[PBE0-D3(BJ)/SMD//B3LYP-D4 with 12 explicit outer waters] reaction [HfCl(OH)5]²⁻ + Cl⁻ + H⁺ ⇌ [HfCl2(OH)4]²⁻ + H2O in aqueous solution (remark: not checked against measurements, and ωB97M-V/SMD's mean absolute error on binding constants is 1.8 log units): common logarithm of the reaction equilibrium constant at 25 °C = 1.6
[ωB97M-V/C-PCM//B3LYP-D4 with no outer waters] the aqueous equilibrium [VO2(OH)2]⁻ + C2H5NO2 ⇌ [VO2(C2H4NO2)(OH)]⁻ + H2O, ligand, in any protonation state: glycinate (remark: not checked against measurements, and ωB97M-V/SMD's mean absolute error on binding constants is 8.1 log units): common logarithm of the reaction equilibrium constant at 25 °C = 2.7
[ωB97M-V/C-PCM//B3LYP-D4 with no outer waters] aqueous equilibrium [SiO2(C2H3O2)(OH)]²⁻ + C2H4O2 + H2O ⇌ [Si(C2H3O2)2(OH)4]²⁻, ligand, in any protonation state: acetate (remark: not checked against measurements, and ωB97M-V/SMD's mean absolute error on binding constants is 8.1 log units): common logarithm of the reaction equilibrium constant at 25 °C = 7.3
[ωB97M-V/SMD//B3LYP-D4 with 12 explicit outer waters plus a DLPNO-CCSD(T) correction found without them] the aqueous equilibrium [SbF(OH)2(H2O)] + HF ⇌ [SbF2(OH)(H2O)2] (remark: not checked against measurements, and ωB97M-V/SMD's mean absolute error on binding constants is 1.8 log units; a structure keeps a stray imaginary mode): common logarithm of the reaction equilibrium constant at 25 °C = 2.4
[ωB97M-V/SMD//B3LYP-D4 with 12 explicit outer waters plus a DLPNO-CCSD(T) correction found without them] reaction of [VO(OH)3] with C2H5NO2 in water to give [VO2(C2H4NO2)(H2O)] and H2O, ligand, in any protonation state: glycinate (remark: not checked against measurements, and ωB97M-V/SMD's mean absolute error on binding constants is 1.8 log units; a large T1 diagnostic): common logarithm of the reaction equilibrium constant at 25 °C = 9.2
[DLPNO-CCSD(T)/CBS//B3LYP-D4 plus ωB97M-V/SMD solvation with no outer waters] aqueous ligand substitution [Ge(OH)5]⁻ + H2O2 → [Ge(HO2)(OH)4]⁻ + H2O, ligand, in any protonation state: peroxide (remark: not checked against measurements, and ωB97M-V/SMD's mean absolute error on binding constants is 8.1 log units): common logarithm of the reaction equilibrium constant at 25 °C = 2.1
[ωB97M-V/SMD//B3LYP-D4 with 12 explicit outer waters plus a DLPNO-CCSD(T) correction found without them] aqueous ligand substitution [TeOF(OH)4]⁻ + HF → [TeOF2(OH)3]⁻ + H2O (remark: not checked against measurements, and ωB97M-V/SMD's mean absolute error on binding constants is 1.8 log units): common logarithm of the reaction equilibrium constant at 25 °C = -1.0
[PBE0-D3(BJ)/SMD//B3LYP-D4 with no outer waters] aqueous equilibrium [MoO3(OH)]⁻ + C2H2O4 ⇌ [MoO2(C2O4)(OH)(H2O)]⁻, ligand, in any protonation state: oxalate (remark: not checked against measurements, and ωB97M-V/SMD's mean absolute error on binding constants is 8.1 log units): common logarithm of the reaction equilibrium constant at 25 °C = 5.8